r²SCAN gives GaSb (F-43m) with O on 1.56% of the Sb sites (2.7×10²⁰ cm⁻³) (periodic array of neutral dopants, at the undoped r2SCAN+rVV10 lattice, site symmetry 3m, no spin-orbit coupling) (remark: not checked against measurements; another form is close in energy, and other methods may prefer it; the conduction band edge is ill-defined) a change in energy on doping of the lowest level arising from the conduction band edge splitting of -0.786 eV, a CB-edge spectral weight in the lowest split level of 22 %, an E(2nd-lowest split CBM level, doped) − E<sub>CBM</sub>(undoped) of 0.080 eV, a spectral weight of the second-lowest CBM-derived level of 63 %, an energy shift upon doping of the third-lowest level of the split conduction band minimum of 0.383 eV and a spectral weight of the third-lowest level of the split bottom of the conduction band of 9 %.
LAK ΔSCF on r2SCAN geometries gives an O atom (of a hydroxyl; neighbours Zn at 1.96 Å (which has 4 O), In at 2.18 Å (6 O); H at 0.979 Å; 0.98 Å from the defect) at interstitial H (charge +1; as a hydroxyl; nearest metals Zn at 2.4 Å, Zn at 2.5 Å, In at 2.6 Å, Zn at 2.6 Å and Zn at 3.0 Å) in amorphous indium zinc oxide with an atomic In:Zn ratio of 2:1 (remark: a learned potential made the glass; without the cell's charged background, about 0.2 eV higher per unit of positive charge) an O 1s XPS binding energy shift vs. the mean over O atoms in the defect-free film of 1.64 eV.
PBEsol predicts that a lone Co adatom on the W-alloyed Cu(100) surface, with W in 25% of top-layer sites (remark: the same calculation in r2SCAN+rVV10 missed its lab check on metal adatoms; a lower site may have been missed; the adatom is metastable, as it's lower once it enters or rearranges the surface; the adatom is partly embedded, or the surface buckles under it; the added element's arrangement is assumed) has an adatom binding energy relative to the free atom (negative = bound) of -5.716 eV.
PBEsol gives random substitution of tungsten by molybdenum in W (wolfram) (Im-3m) (concentration of 25.0 per 100 host sites) a typical Mo–Mo nearest-neighbor distance of 2.72 Å, a typical nearest-neighbor distance from Mo to W of 2.71 Å and a typical W–W nearest-neighbor distance of 2.71 Å.
r2SCAN+rVV10//rev-vdW-DF2 predicts that AlH3(N(CH3)3) adsorbed on Al/Ir-terminated IrAl(110) precovered with 9.8 F per nm² (lateral cell area: 1.02 nm²) (remark: the same calculation in rev-vdW-DF2 missed its lab check on clean surfaces; the surface itself rearranges; a bond is so stretched that an adsorbate may be little more than its pieces; the layer rearranges into a lower form than its reference; it may split as it lands; the layer has a lower arrangement that the search missed; the search may have missed a lower arrangement of the layer; may include a further rebuilding of the surface) has an adsorbate binding energy (negative = attractive) of -5.59 eV.
HSE06-D3(BJ)//r2SCAN+rVV10 with a ωB97M-V cluster correction predicts that the etch step (*Si)(*SiH)2SiBr + HBr(g) → (*SiH)2SiBr2 + *SiH (HBr breaking the Si-Si back bond) on slab of Si(110) whose top-layer atoms are each capped with one H (1.25 nm² slab model) (remark: not checked against measurements) has an energy change on adsorption of the intact reactant (negative if bound) of -0.21 eV and a product energy relative to the separated reactants of -0.48 eV.
HISS predicts that substitutional hydrogen on an oxygen site, H_O, in amorphous indium aluminum zinc oxide (In:Al:Zn = 3:1:2) (remark: a learned potential made the glass; not checked against measurements; some of its traps are shallow in r2SCAN, and may ionise in a larger cell; at some sites another trap is over 1 eV lower) has a standard deviation of the ε(+1/-1) transition level across defect sites of 0.16 eV and a site-to-site variation (standard deviation) of the +1/-1 level, after any energetically favorable hop at each charge of 0.20 eV.
r2SCAN+rVV10//rev-vdW-DF2 predicts that the reaction CH3CH2I* → C2H5* + I* on Ir(111) precovered with 2.9 PF3 per nm² (1.03 nm² cell) (remark: the same calculation in rev-vdW-DF2 missed its lab check on clean surfaces' barriers) has an activation barrier relative to the adsorbed reactant of 0.61 eV, an E<sub>a</sub> of the reverse step, with the products adsorbed apart as the reference of 2.00 eV and a ΔE<sub>a</sub>,app (covered − clean), with gas-phase reference states of 0.40 eV.
r2SCAN+rVV10 predicts that a surface Pd atom (bonded to 9 Pd, and to I of the adsorbate; level with the adsorbate-free surface's top heavy atom; one of 6 alike) beside reacted SiH2I2 (split into SiH (on Pd), H (on Pd) and 2 × I (on Pd)) on bare Pd(111) surface (surface coverage 0.95 nm⁻²) (remark: other products may be lower) has a minimum Pd–Pd bond length of 2.71 Å, an upper end of the Pd–Pd bond-length range of 2.88 Å and a Pd–I bond length to the adsorbate of 2.68 Å.
r²SCAN gives a Zn atom (bonded to 4 O at 1.84 to 2.05 Å) in amorphous In-Zn oxide (In:Zn = 5:1) (defect-free, quenched sample 4) (remark: such values missed their lab check; a learned potential made the glass) a nuclear quadrupole coupling constant C_Q of ⁶⁷Zn of -26.0 MHz and a quadrupolar asymmetry parameter η<sub>Q</sub> of 0.28.
r2SCAN ΔSCF on r2SCAN+rVV10 geometries predicts that a C atom (in a molecule with no bond to the surface; bonded to H, 2 C and Zr; one of 5 alike) of intact adsorbed ZrCp(NMe2)3 on α-cristobalite SiO<sub>2</sub>(101) surface with 2.4 OSi(CH3)3 and 2.4 OH groups per nm² (surface coverage 0.61 nm⁻²) (remark: its lab check passed, but had no case like this; one of several forms of this termination) has a BE(C 1s) relative to E<sub>vac</sub> of the surface prior to adsorption (single-line experimental calibration) of 289.11 eV.
PBEsol at r2SCAN's lattice gives a sulfur–beryllium defect pair (SAs–BeGa) in zinc-blende gallium monoarsenide (F-43m) (defect charge 0, point group C3v) a defect bond length d_Be-S from a single-k-point calculation in the 64-site supercell of 2.251 Å.
HSE06 predicts that a selenium dopant on an oxygen site (SeO) in monoclinic hafnium(IV) oxide (charge +1, spin 1/2, on the O site with 3 Hf at a mean 2.08 Å, about C1 symmetry, nucleus: O with 4 Hf at 2.13 to 2.32 Å, 2.93 Å from the atom with the most spin) (remark: this charge is never the stable one) has a ¹⁷O Fermi contact term of -9.62 MHz, a ¹⁷O anisotropic HFCC A<sub>aniso</sub> (A∥ = A<sub>iso</sub> + 2A_aniso) of -2.91 MHz, a ¹⁷O quadrupolar coupling constant C<sub>Q</sub> of -1.03 MHz, an electric field gradient asymmetry parameter of 0.48, a spin density integrated over the atom's Voronoi cell of 0.019 electrons and an atomic s spin population ρ<sub>s</sub> (PAW sphere) of 0.001 electrons.
harmonic transition-state theory on r2SCAN+rVV10//rev-vdW-DF2 gives SiCH3* scission to CH3* + Si* over Ni-terminated δ-phase Ni2Si (100) (lattice axes b < a < c) carrying 2.9 preadsorbed PF3 per nm² (slab cell with a surface area of 1.05 nm²) (remark: the same calculation in rev-vdW-DF2 missed its lab check on clean surfaces' barriers) a log₁₀ of the forward rate constant k<sub>f</sub> (s⁻¹) at 200 °C of -1.4, a log₁₀ of the forward rate constant k<sub>f</sub> (s⁻¹) at 300 °C of 1.2, a log₁₀ of the forward rate constant k<sub>f</sub> (s⁻¹) at 400 °C of 3.0 and a lg(k<sub>rev</sub>/s⁻¹) at 300 °C, site-normalised, unit coverages of 4.7.
PBEsol predicts that an yttrium substitutional (YFe) in bcc elemental iron (remark: the same calculation in RPBE missed its lab check) has a diagonal component of the isotropic elastic dipole tensor, P<sub>11</sub> = P<sub>22</sub> = P<sub>33</sub> (positive for lattice expansion) of 17.7 eV.
r²SCAN predicts that an ordered alloy formed by replacing 1 out of every 16 Ge atoms with Sb in Ge (germanium) (Fd-3m) (charge-neutral Ge<sub>15</sub>Sb cell with R3m symmetry) (remark: good to about 1 Å³) has a volume difference from the pure host crystal per antimony atom of 17.0 Å3.
optB88-vdW//rev-vdW-DF2 predicts that the Langmuir–Hinshelwood step SiH<sub>4</sub>* + F* → SiH<sub>3</sub>* + HF* on the (321) surface of Mo precovered with 10.8 F per nm² (lateral cell area: 1.11 nm²) (remark: the same calculation in rev-vdW-DF2 missed its lab check on clean surfaces' barriers; the layer rearranges into a higher form than its reference, and a lower one may exist; an adsorbed state may be short-lived; it may split as it lands) has an energy barrier measured from the isolated adsorbed reactants of 1.42 eV.
RPBE//rev-vdW-DF2 gives SiH2CH3 adsorbed on Si-terminated tetragonal WSi2(112) precovered with 12.9 O per nm² (1.24 nm² cell) (remark: the same calculation in rev-vdW-DF2 missed its lab check on clean surfaces; the surface itself rearranges; may include a further rebuilding of the surface) an E<sub>f</sub> [CH<sub>4</sub>(g)/SiH<sub>4</sub>(g)/H<sub>2</sub>(g) reference] of 0.75 eV.
harmonic transition-state theory on rev-vdW-DF2 predicts that the reaction AlH(CH3)2* → AlH(CH3)* + CH3* on Al-terminated Al3Ti(110) precovered with 6.4 I per nm² (1.4 nm² cell) (remark: this method missed its lab check on clean surfaces' barriers; the surface itself rearranges; the layer rearranges into a lower form than its reference; an adsorbed state may be short-lived; the layer has a lower arrangement that the search missed; counts from the reactant's rearranged layer) has a log₁₀ of the forward rate constant k<sub>f</sub> (s⁻¹) at 200 °C of 6.3, a log₁₀ of the forward rate constant k<sub>f</sub> (s⁻¹) at 300 °C of 7.3 and a log₁₀ of the forward rate constant k<sub>f</sub> (s⁻¹) at 400 °C of 8.0.
r²SCAN gives an interfacial N dangling bond backed by three Al, with F added, in Al<sub>2</sub>O<sub>3</sub>/Al<sub>0.25</sub>Ga<sub>0.75</sub>N(0001) (1.3 Å deep in Al<sub>0.25</sub>Ga<sub>0.75</sub>N, interface 2, N-face (000-1) Al<sub>0.25</sub>Ga<sub>0.75</sub>N/Al<sub>2</sub>O<sub>3</sub>) (remark: one site in one model; the site was built around H, so may be tight; a lower structure may be missing; the passivant doesn't stay bonded at the defect; the defect moves or rebonds away from this site; not checked against measurements) an E<sub>b</sub> (positive = bound) vs. F_i at 5.1 Å depth in Al<sub>0.25</sub>Ga<sub>0.75</sub>N, E<sub>F</sub> = (E<sub>V</sub> + E<sub>C</sub>)/2 of Al<sub>0.25</sub>Ga<sub>0.75</sub>N of 1.59 eV and a fluorine binding energy (> 0 if bound) relative to the interstitial 5.1 Å within Al<sub>0.25</sub>Ga<sub>0.75</sub>N, E<sub>F</sub> at the CBM of Al<sub>0.25</sub>Ga<sub>0.75</sub>N of 1.56 eV.
rev-vdW-DF2 predicts that an ordered monolayer of the alkyne C14H26 (R-C≡CH → RCC* + ½ H2, R = dodecyl) on bare (110)-oriented NiAl surface (Γ = 4.33 molecules nm⁻², 1/cell) (remark: this kind of calculation missed its lab check; such tilts were far too large) has a tail tilt angle θ from the surface normal of 37 deg.
r2SCAN+rVV10 predicts that a bilayer of GaSe-type Ga2SeTe (Se-Ga-Ga-Te from the bottom) on ZrSe2 in AbC AbbA stacking (stacking listed bottom to top, anions in uppercase, layers strained to a common in-plane lattice constant) (remark: not checked against measurements) has a valence band maximum at the Γ point with respect to the top-surface vacuum level of -5.115 eV, a VBM weight on layer 1 from the bottom of 0.00 %, a VBM weight on layer 2 from the bottom of 100 %, an E<sub>C</sub>(M) − E<sub>vac</sub>,top of -4.761 eV, a proportion of the conduction-band-edge state localised in layer 1 from the bottom of 98 % and a proportion of the conduction-band-edge state localised in layer 2 from the bottom of 2 %.
HISS predicts that F on O's site in amorphous In-Ga-Zn oxide (In:Ga:Zn = 2:1:1) (at an O site originally bonded to Ga at 1.83 Å, Ga at 1.84 Å, Zn at 2.03 Å) (remark: a learned potential made the glass; not checked against measurements; one site in one model) has a Fermi level, counted upwards from the conduction band minimum, at which the ion takes two electrons and parts into a neutral O vacancy and a distant ion (charge +1) of 0.35 eV.
r²SCAN gives iron at an interstitial site (Fe<sub>i</sub>) in NbN (niobium(III) nitride) (P-6m2) (remark: not checked against measurements) an E<sub>sol</sub>(Fe) vs. bulk Fe of 6.75 eV.